DFT results

At the r²SCAN on r²SCAN+rVV10 geometries level, a slab model of the orthorhombic Pca21 HfO2 (100) surface (free-standing, 6 cation layers) (Lu-doped in the second cation plane, 2 Hf replaced and 1 O removed per 1×2 cell of 51 Å², no adsorbates, polar axis c) (remark: the same calculation in r2SCAN+rVV10 missed its lab check; the doped film is only metastable with the dopants in the middle; includes a rearrangement of a face with the dopants in the middle) shows a Lu segregation energy relative to the film centre, negative when favourable of -0.146 eV per Lu.